DFT results

Calculations on SrSnSe2 (R-3m) with RPA@r2SCAN (remark: doubtful: it includes the strain energy of another functional's geometry) yield an energy of formation of -1.33 eV/atom.
Calculations on Na₃Li₃TePo₂ (Imm2) (under uniaxial strain of +1.5% in the [001] direction) with HSE06 yield a computed smallest direct gap of 2.479 eV.
Calculations on LaPd₂Al₃ (P6/mmm) with PBEsol yield a phonon-limited resistivity at 300 K of 16.5 μΩ cm.
Calculations on HfGa₅ (Cmmm) (in the HfAl₅ lattice) with r2SCAN yield a density of states within about 0.2 eV of the Fermi level of 0.420 states/eV per atom.
With PET-MAD-S 1.6 (machine-learned potential), we obtain for CdHg₆S₇ (R3m) a bulk modulus of 55 GPa.
With r2SCAN+rVV10+SOC, we obtain for SnBeSeTe (P6₃mc) (remark: doubtful: it includes the strain energy of another functional's geometry) an energy of formation of -0.37 eV/atom.
With r2SCAN-L, we obtain for MnRhPtIn (F-43m) a density of states within about 0.2 eV of the Fermi level of 0.445 states/eV per atom, a mean Fermi velocity of 5.436 10⁵ m/s, a spin polarisation near the Fermi level of -5.64 % and a largest spin moment on one atom of 3.984 μB.
Calculations on Co₂HfV (P4/mmm) with HSE06 yield a volume of 14.4 Å³/atom.
With r2SCAN0, we obtain for MgAg₂SnS₄ (P-42m) a computed smallest direct gap of 2.626 eV.
Calculations on Na₂RhO₂F (P-3m1) with optB88-vdW yield a mean electron mass of 1.46 m_e.
With PBEsol, we obtain for Ra₂YMoO₆ (Fm-3m) ((001) plane strained biaxially by -0.75%) a density of states within about 0.2 eV of the Fermi level of 0.342 states/eV per atom, an energy relative to the unstrained cell of 1.717 meV/atom and a mean in-plane stress, positive in tension of -2.526 GPa.
With PBEsol, we obtain for Y₆SnSiC₂ (Fm-3m) a Poisson's ratio (Hill average) of 0.198, a longitudinal speed of sound in a polycrystal of 5.830 km/s, a transverse speed of sound in a polycrystal of 3.578 km/s and an elastic Debye temperature of 419.5 K.
With SevenNet-0 (machine-learned potential), we obtain for Cu₂MnSiSe₄ (I-42m) ((001) plane strained biaxially by +0.8%) a lowest optical phonon at the zone centre (negative if imaginary) of 49.46 cm⁻¹.
Calculations on AuAgCuZn (F-43m) with SCAN+rVV10 (remark: doubtful: it includes the strain energy of another functional's geometry) yield an energy of formation of -0.12 eV/atom.
Calculations on Ti₃Zn₂Ga (P4/mmm) (+1.5% equibiaxial strain in (001), other strain components zero) with AM05 yield a density of states within about 0.2 eV of the Fermi level of 0.977 states/eV per atom, an energy relative to the unstrained cell of 5.111 meV/atom and a mean in-plane stress, positive in tension of 3.641 GPa.
Calculations on 3R-niobium(IV) selenide with r2SCAN yield a density of states within about 0.2 eV of the Fermi level of 0.917 states/eV per atom and a mean Fermi velocity of 2.354 10⁵ m/s.
Calculations on LiAgZnGeTe4 (I-4) with HSE06 yield a computed band gap of 0.91 eV.
Calculations on Y₃NiIn₂Al₃ (P-62m) with HSEsol yield a density of states within about 0.2 eV of the Fermi level of 0.246 states/eV per atom.
Calculations on WPtAg (P4/nmm) ((001) plane strained biaxially by -2.4%) with r2SCAN yield a volume of 15.7 Å³/atom.
Calculations on CS14 (R-3m) (at 4.5 GPa) with HSE06+D3 yield a lowest optical phonon at the zone centre (negative if imaginary) of 36.58 cm⁻¹.
Calculations on Ta₂ZrAsP₂ (Amm2) with r2SCAN yield an energy of formation of -0.97 eV/atom.
With PBEsol, we obtain for NaScBi₂O₆ (R3) ((0001) plane strained biaxially by -3%) (remark: doubtful) a mean electronic relative permittivity of 6.430 and a long-wavelength refractive index (mean over directions) of 2.536.
Calculations on HfGaAs (P4/nmm) with PBEsol (remark: without LO-TO splitting) yield a top optical phonon of 221 cm-1.
Calculations on Al₃NAs₂ (I-4m2) (under uniaxial strain of +1.5% in the [110] direction) with r2SCAN yield an energy relative to the unstrained cell of 1.603 meV/atom and a uniaxial stress, positive in tension of 1.966 GPa.